DFT results

amorphous Al2O3 on amorphous InGaZnO4, O atom (bonded to 3 Al at 1.80 to 1.91 Å; 1.9 Å from the defect's centre; 5.2 Å into the amorphous Al2O3 from the interface) at an O vacancy with added 2 F (charge 0; 5.6 Å into the amorphous Al2O3 from the interface) in a stack by r2SCAN ΔSCF on HSE06 geometries (remark: atoms' shifts narrowly missed their lab check; one small model of the interface) → core-level O 1s binding-energy shift (relative to the mean line inside the amorphous Al2O3 without the defect) 0.65 eV
MgO (space group Fm-3m), Sc on Mg's site next to a vacancy of Mg, in its lowest form at each charge by DD-r2SCAN (remark: not checked against measurements) → transition level above valence band (+1/0) 1.48 eV, pressure coefficient of the transition level's height above the valence band (+1/0) -6 meV/GPa, pressure coefficient of the transition level's depth below the conduction band (+1/0) 70 meV/GPa
GeH2Cl2 + H2 → GeH3Cl + HCl (gas-phase protonolysis) by ωB97M-V//ωB97X-D3(BJ) → Eckart tunneling factor at the highest transition state (100 °C) 1.7, Eckart tunneling factor at the highest transition state (200 °C) 1.4, Eckart tunneling factor at the highest transition state (300 °C) 1.2, Eckart tunneling factor at the highest transition state (400 °C) 1.2
hydroxylated (-111) surface of monoclinic HfO2 (2.3 terminal OH/nm², 2.3 bridging OH/nm², 2.3 H2O/nm²), Zr atom (in C8H26N4Zr; bonded to 4 N, and to O of the surface) of reacted Zr(NMe2)4 (turned into C8H26N4Zr (with H2 from the slab, on O)), surface concentration Γ = 0.76 nm⁻² by HSE06 ΔSCF on r2SCAN+rVV10 geometries (remark: not checked against measurements; other products may be lower; less sure for a transition metal in a compound) → core-level Zr 3d5/2 binding-energy shift (relative to Zr bonded to 4 N in gaseous Zr(NMe2)4) 1.26 eV
beta-gallium sesquioxide (space group C2/m), S_O-V_Ga associate, with the Ga site 4-coordinated by O (⟨d⟩ = 1.84 Å) and the O site 3-coordinated by Ga (⟨d⟩ = 1.87 Å), net spin moment 1 μ_B at q = 0, 0 μ_B at q = -1 by HSE06 hybrid DFT (remark: the same atoms are lower as another defect; such energies were too low in their lab check) → vertical photoionization energy (electron release from charge -1) 2.45 eV
vacancy on the Si site near the interface of the Hf0.5Zr0.5O2/SiO2 layers on Si(001), in Si, d = 1.7 Å from interface 1 (top Si(001) face/SiO2), site CN = 4 (Si) by r2SCAN meta-GGA (remark: one site in one model; one charge is only metastable; a nearby site is lower; a lower state of another sort isn't counted; includes a wider rearrangement of the stack; not converged with the cell's size; the same calculation in HSE06 missed its lab check) → transition level above valence band of Si (0/-2) 1.12 eV, transition level above valence band of Si (-1/-2) 1.20 eV
zincblende SiGe (space group F-43m), W_Si, ordered alloy, lowest-energy configuration for each charge state by HSE06 hybrid DFT (remark: the same atoms are lower as another defect; the spin is unsure; not checked against measurements) → transition level above valence band (0/-1) 1.05 eV, pressure coefficient of the transition level's height above the valence band (0/-1) -5 meV/GPa, pressure coefficient of the transition level's depth below the conduction band (0/-1) -13 meV/GPa
gas-phase addition of SiH2Cl2 to CrO2Cl2 to form CrO(SiH2ClO)Cl3 by PBE0-D3(BJ)//ωB97X-D3(BJ) (remark: not checked against measurements; part of the path wasn't followed, so the barrier may be higher) → activation enthalpy at 298 K (from separated reactants, singlet path) 108.8 kJ/mol